{"formula": "SrZrSi2O7", "sg": "C2, monoclinic", "case": "ε_biax = -1% in the (001) plane", "xc": "HSE06+BSE", "E_B of the lowest-lying direct exciton [eV]": 1.500, "excitation energy of the lowest-lying bright excitonic state [eV]": 5.384, "n_BSE(589 nm)": 1.892}
{"formula": "Al5P4Sb", "sg": "Cm", "xc": "HSE06", "mean distance d_avg of the 4 nearest atoms from the Al site [Å]": 2.432}
{"formula": "V3SnN", "sg": "Pm-3m", "xc": "PBEsol", "ħω_p (directional average) [eV]": 3.351, "ρ_0λ averaged over transport directions [10⁻¹⁶ Ω m²]": 11.92, "VRH Poisson's ratio": 0.313, "aggregate compressional wave velocity V_P [km s⁻¹]": 6.747, "shear sound speed (polycrystalline) [km s⁻¹]": 3.522, "Debye temperature from elastic constants [K]": 503.8}
{"formula": "In2Sn", "sg": "C2/m, monoclinic", "xc": "PBEsol", "remark": "doubtful", "average DOS within approximately ±0.2 eV of the Fermi level [states/eV per atom]": 0.444}